DFT results

Compound, Space group, Method, Remark, Calculated energy gap [eV]
triclinic MoNCl3, #2, DD-r²SCANH with spin-orbit coupling, -, 3.5
La3CuMn4O12, R32, r²SCAN+U, -, 0.0
trigonal CsRb2LuTa2O8, #164, r²SCAN, -, 5.1
triclinic CsInSn2Te6, #1, r²SCAN, -, 1.4
rhombohedral InBO2, #146, HSE, -, 0.6
NaScGe2O6, C2/c, r²SCAN, -, 4.5
Cs2Tl5SbF10, P1, r²SCAN+rVV10, -, 3.3
trigonal RbCu3O2, #164, r²SCANh, -, 2.5
Rb2ZnSiTe4, I-42m, HSE, -, 1.9
tetragonal Be2PtS3, #131, HSE, -, 2.5
monoclinic PrLu3O6, #11, GGA-PBE, 4f levels left out, 2.5
CoRuO4, Cmmm, r²SCAN, -, 0.0